DFT results

Within PBE0@PBE, PbCd<sub>4</sub>S<sub>5</sub>(010) (space group C2/m, No. 12) (3.9 Å thin film) is found to have a calculated smallest direct gap of 3.468 eV.